transition-state theory on RPBE//r²SCAN+rVV10 predicts that the etch step (*O)3Si(OCH3) + HF(g) + HF(g) → (*O)3SiF + CH3OH(g) + HF(g) (HF replacing OCH3, with a second HF as the proton's relay) on α-SiO2 (cristobalite) (101) functionalized with 4.9 OCH3 groups per nm² (1.63 nm² cell) (remark: r2SCAN+rVV10 missed its lab check on barriers) has a log₁₀[k(25 °C)/s⁻¹] for reaction from the adsorbed complex of -11.5, a log₁₀[k(250 °C)/s⁻¹] for reaction from the adsorbed complex of -2.1 and a log₁₀[k(600 °C)/s⁻¹] for reaction from the adsorbed complex of 2.9.